DFT results

crystal  system  functional  remark  result
amorphous In-Ga-Zn oxide (In:Ga:Zn = 1:2:1)  O atom (bonded to 1 In and 2 Ga; 3.41 Å from the defect) at interstitial H (charge -1; as H on metal; nearest metals Ga at 1.6 Å, Zn at 2.1 Å, In at 2.8 Å, Zn at 3.0 Å and Zn at 3.2 Å)  HSE06 on r2SCAN geometries  such values missed their lab check; a learned potential made the glass; usually not the lowest form at this charge  ¹⁷O NMR quadrupolar coupling parameter C_Q 5.88 MHz
amorphous Ga-Zn oxide (Ga:Zn = 1:5)  O atom (bonded to 1 Ga and 3 Zn at 1.86 to 2.09 Å), defect-free, quenched sample 4  DFT-r2SCAN  such values missed their lab check; a learned potential made the glass  ¹⁷O NMR quadrupolar coupling parameter C_Q -0.91 MHz; asymmetry η_Q of the quadrupole coupling tensor 0.80
amorphous In-Ga-Zn oxide (In:Ga:Zn = 2:1:2)  O atom (bonded to 2 In and 1 Zn at 2.01 to 2.06 Å), defect-free, quenched sample 6  HSE06 on r2SCAN geometries  such values missed their lab check; a learned potential made the glass  ¹⁷O NMR quadrupolar coupling parameter C_Q 3.88 MHz
amorphous In-Ga-Zn oxide (In:Ga:Zn = 1:4:1)  O atom (bonded to 1 In and 2 Ga; 3.85 Å from the defect) at an O vacancy (charge +2; the missing O was bonded to 2 Ga and 1 Zn; nearest metals Ga at 2.3 Å, Zn at 2.4 Å, Ga at 2.6 Å, Ga at 3.5 Å and Ga at 3.6 Å)  HSE06 on r2SCAN geometries  such values missed their lab check; a learned potential made the glass  ¹⁷O NMR quadrupolar coupling parameter C_Q 6.29 MHz
amorphous ternary oxide containing gallium and zinc in a mole ratio of 5 to 1  O atom (bonded to 3 Ga at 1.85 to 1.99 Å), defect-free, quenched sample 5  HSE06 on r2SCAN geometries  such values missed their lab check; a learned potential made the glass  ¹⁷O NMR quadrupolar coupling parameter C_Q 6.48 MHz
amorphous ternary oxide containing gallium and zinc in a mole ratio of 2 to 1  O atom (bonded to 2 Ga and 1 Zn at 1.81 to 2.02 Å), defect-free, quenched sample 3  DFT-r2SCAN  such values missed their lab check; a learned potential made the glass  ¹⁷O NMR quadrupolar coupling parameter C_Q 5.13 MHz; asymmetry η_Q of the quadrupole coupling tensor 0.21
amorphous indium gallium zinc oxide with an atomic ratio of In:Ga:Zn = 2:3:1  O atom (bonded to 2 In and 1 Ga; to 2 In and 2 Ga without the defect; 3.92 Å from the defect) at interstitial H (charge -1; as a hydroxyl; nearest metals Ga at 2.4 Å, Ga at 2.5 Å, In at 2.6 Å, Ga at 2.7 Å and In at 2.9 Å)  LAK on r2SCAN geometries  such values missed their lab check; a learned potential made the glass; it may ionize in a larger cell; metals trap two of the electrons, and in HSE06 such forms are almost never as stable as charge +1  ¹⁷O NMR quadrupolar coupling parameter C_Q 3.37 MHz
amorphous In-Ga-Zn oxide (In:Ga:Zn = 2:1:1)  O atom (bonded to 1 In, 1 Ga and 1 Zn; to 1 In, 2 Ga and 1 Zn without the defect; 2.37 Å from the defect) at an O vacancy (charge 0; the missing O was bonded to 1 In and 2 Ga; nearest metals Ga at 1.1 Å, Ga at 1.7 Å, In at 2.6 Å, In at 3.0 Å and Zn at 3.3 Å)  DFT-r2SCAN  such values missed their lab check; a learned potential made the glass  ¹⁷O NMR quadrupolar coupling parameter C_Q 2.92 MHz; asymmetry η_Q of the quadrupole coupling tensor 0.33
a-Ga₂O₃  O atom (neighbours Ga at 1.87 Å (which has 4 O), Ga at 1.88 Å (4 O), Ga at 1.91 Å (4 O); 2.2 Å from the defect) at an O vacancy holding one H (charge +1; as H on metal; the missing O was bonded to 3 Ga; nearest metals Ga at 2.0 Å, Ga at 2.0 Å, Ga at 2.2 Å, Ga at 3.1 Å and Ga at 3.3 Å)  DFT-r2SCAN  such values missed their lab check; a learned potential made the glass  ¹⁷O NMR quadrupolar coupling parameter C_Q 7.09 MHz; asymmetry η_Q of the quadrupole coupling tensor 0.24
amorphous ternary oxide containing gallium and zinc in a mole ratio of 1 to 1  O atom (bonded to 2 Ga and 2 Zn; 3.20 Å from the defect) at an O vacancy holding two H (charge +2; as one H on metal and a hydroxyl; the missing O was bonded to 2 Ga and 1 Zn; nearest metals Ga at 1.7 Å, Ga at 1.9 Å, Zn at 2.3 Å, Zn at 2.7 Å and Ga at 3.4 Å)  DFT-r2SCAN  such values missed their lab check; a learned potential made the glass  ¹⁷O NMR quadrupolar coupling parameter C_Q -2.52 MHz; asymmetry η_Q of the quadrupole coupling tensor 0.69
amorphous InGaZnO4 (cooled at 3 K/ps)  O atom (bonded to 1 Ga and 2 Zn; 2.83 Å from the defect) at an O vacancy holding one H (charge -1; as H on metal; the missing O was bonded to 2 Ga and 2 Zn; nearest metals Ga at 1.6 Å, Zn at 1.7 Å, Zn at 2.0 Å, Ga at 2.5 Å and Zn at 3.4 Å)  DFT-r2SCAN  such values missed their lab check; a learned potential made the glass; it may ionize in a larger cell; metals trap two of the electrons, and in HSE06 such forms are almost never as stable as charge +1  ¹⁷O NMR quadrupolar coupling parameter C_Q 4.44 MHz; asymmetry η_Q of the quadrupole coupling tensor 0.17
amorphous In-Ga oxide (In:Ga = 1:2)  O atom (bonded to 2 In and 1 Ga; to 3 In and 1 Ga without the defect; 1.56 Å from the defect) at interstitial H (charge -1; as a hydroxyl; nearest metals In at 2.5 Å, In at 2.5 Å, In at 2.5 Å, Ga at 2.9 Å and Ga at 3.1 Å)  HSE06 on r2SCAN geometries  such values missed their lab check; a learned potential made the glass; metals trap two of the electrons, and in HSE06 such forms are almost never as stable as charge +1; includes a lasting rearrangement of the glass  ¹⁷O NMR quadrupolar coupling parameter C_Q 4.10 MHz